Computed values

glassy Zr72Ni22Mo6 (at.%); r2SCAN (remark: a learned potential made the glass; this method failed its lab check); total thermal conductivity at 600 K 10.4 W/m·K
amorphous Ti40Al35C25; r2SCAN (remark: a learned potential made the glass; this method failed its lab check); total thermal conductivity at 100 K 1.62 W/m·K; total thermal conductivity at 150 K 2.33 W/m·K; total thermal conductivity at 200 K 2.97 W/m·K; total thermal conductivity at 250 K 3.58 W/m·K; total thermal conductivity at 400 K 5.31 W/m·K; total thermal conductivity at 500 K 6.45 W/m·K
glassy W79Si21 (at.%); r2SCAN (remark: a learned potential made the glass; some cells are partly ordered; this method failed its lab check); total thermal conductivity at 100 K 1.94 W/m·K; total thermal conductivity at 150 K 2.75 W/m·K; total thermal conductivity at 200 K 3.52 W/m·K; total thermal conductivity at 250 K 4.28 W/m·K; total thermal conductivity at 400 K 6.57 W/m·K; total thermal conductivity at 500 K 8.13 W/m·K
amorphous Ta40W40Si20; r2SCAN (remark: a learned potential made the glass; this method failed its lab check); total thermal conductivity at 100 K 1.75 W/m·K; total thermal conductivity at 150 K 2.47 W/m·K; total thermal conductivity at 200 K 3.17 W/m·K; total thermal conductivity at 250 K 3.85 W/m·K; total thermal conductivity at 400 K 5.93 W/m·K; total thermal conductivity at 500 K 7.35 W/m·K
glassy Zr53Hf34P13 (at.%); r2SCAN (remark: a learned potential made the glass; some cells are partly ordered; this method failed its lab check); total thermal conductivity at 600 K 8.91 W/m·K
amorphous Ni68Si27Ta5; r2SCAN (remark: a learned potential made the glass; this method failed its lab check); total thermal conductivity at 100 K 2.19 W/m·K; total thermal conductivity at 150 K 3.15 W/m·K; total thermal conductivity at 200 K 4.06 W/m·K; total thermal conductivity at 250 K 4.94 W/m·K; total thermal conductivity at 400 K 7.52 W/m·K; total thermal conductivity at 500 K 9.22 W/m·K
glassy Mo63Si37 (at.%); r2SCAN (remark: a learned potential made the glass; this method failed its lab check); total thermal conductivity at 100 K 1.97 W/m·K; total thermal conductivity at 150 K 2.79 W/m·K; total thermal conductivity at 200 K 3.56 W/m·K; total thermal conductivity at 250 K 4.31 W/m·K; total thermal conductivity at 400 K 6.54 W/m·K; total thermal conductivity at 500 K 8.05 W/m·K
glassy Ta74Si26 (at.%); r2SCAN (remark: a learned potential made the glass; this method failed its lab check); total thermal conductivity at 600 K 8.27 W/m·K
glassy Ni56Mo21Si23 (at.%); r2SCAN (remark: a learned potential made the glass; this method failed its lab check); total thermal conductivity at 100 K 2.07 W/m·K; total thermal conductivity at 150 K 2.96 W/m·K; total thermal conductivity at 200 K 3.80 W/m·K; total thermal conductivity at 250 K 4.61 W/m·K; total thermal conductivity at 400 K 7.04 W/m·K; total thermal conductivity at 500 K 8.67 W/m·K
glassy W75Zr25; r2SCAN (remark: a learned potential made the glass; some cells are partly ordered; this method failed its lab check); total thermal conductivity at 600 K 10.9 W/m·K
glassy Ni50Ti28B22 (at.%); r2SCAN (remark: a learned potential made the glass; this method failed its lab check); total thermal conductivity at 600 K 7.95 W/m·K
glassy Ti50Cu50; r2SCAN (remark: a learned potential made the glass; this method failed its lab check); total thermal conductivity at 100 K 1.90 W/m·K; total thermal conductivity at 150 K 2.67 W/m·K; total thermal conductivity at 200 K 3.38 W/m·K; total thermal conductivity at 250 K 4.06 W/m·K; total thermal conductivity at 400 K 6.11 W/m·K; total thermal conductivity at 500 K 7.51 W/m·K